DFT results

unsupported (001) nanosheet comprising 6 cationic layers of orthorhombic Pca21-HfO2, polar axis along c, NH substituted for O, 2 per face per 26 Å² cell, face polarity as cut; r²SCAN+rVV10 (remark: not checked against measurements; the film left that phase as it relaxed, and what it became depends on the search); average bond length of 3-fold coordinated O at the negative polar surface: 2.05 Å; average net Bader charge of O with 3 cation neighbors at the P− surface: -1.28 e
unsupported (111) nanosheet comprising 5 cationic layers of orthorhombic Pca21-Hf0.5Zr0.5O2, [001] polar axis, Hf and Zr on alternating atomic planes, adsorption of 4 H2O per face plus transfer of 1 H⁺ from the positive to the negative face in each 45 Å² cell; r²SCAN+rVV10 (remark: not checked against measurements); mean d(M–O_3c) at the P⁺ surface: 2.13 Å; average Bader charge on O atoms bonded to 3 cations at the positively polarized surface: -1.31 e; mean d(M–O_4c) at the P⁺ surface: 2.19 Å; average Bader charge on O atoms bonded to 4 cations at the positively polarized surface: -1.34 e; ⟨d(M–OH)⟩ for OH bound to 1 cation on the P+ face: 2.16 Å; mean q_Bader of OH bound to 1 cation (P+ surface): -0.71 e
unsupported (111) nanosheet comprising 5 cationic layers of orthorhombic Pca21-ZrO2, polar axis [001], H2O-covered surfaces (6 H2O/46 Å² each); r²SCAN+rVV10 (remark: not checked against measurements); average bond length of 3-fold coordinated O at the negative polar surface: 2.12 Å; average net Bader charge of O with 3 cation neighbors at the P− surface: -1.32 e; average bond length of 4-fold coordinated O at the negative polar surface: 2.19 Å; average net Bader charge of O with 4 cation neighbors at the P− surface: -1.35 e; ⟨d(M–OH)⟩ for OH bound to 1 cation on the P− face: 2.09 Å; mean net charge from Bader analysis of OH with 1 cation neighbour on the polarisation's negative face: -0.67 e
(0001)-cut slab of B4 (wurtzite, P63mc) ZnO with 6 cationic layers and vacuum on both sides, 2×2 in-plane cell, positive termination decorated with F⁻ and negative termination with H⁺, 2 of each per 36 Å²; r²SCAN+rVV10 (remark: not checked against measurements); average bond length of 3-fold coordinated O at the negative polar surface: 1.89 Å; average net Bader charge of O with 3 cation neighbors at the P− surface: -1.25 e; avg. OH–cation bond length (CN 3, negative polar face): 2.05 Å; Bader charge averaged over OH species bonded to 3 cations at the surface with negative bound charge: -0.65 e